First-principles data

* Zn2SnO4 (P4122) with Sb on 12.5% of the Sn sites (1.5×10²¹ cm⁻³), periodic array of neutral dopants, at the undoped r2SCAN lattice, site symmetry 2: r²SCAN (remark: not checked against measurements) average bond length around Sb 2.018 Å, minimum nearest-neighbor bond length d_min of Sb 1.982 Å, max. Sb NN distance 2.049 Å, displacement of the Sb atom from its ideal lattice site 0.01 Å, mean undoped-host bond length at the substitution site 2.076 Å